When Rb₂NaAgTiSe₄ in C222 is calculated with HSE (remark: doubtful: it includes the strain energy of another functional's geometry), the formation energy referenced to the C222 phases of Rb₂Ag₂TiSe₄ and Rb₂Na₂TiSe₄ is -7.665 meV per atom.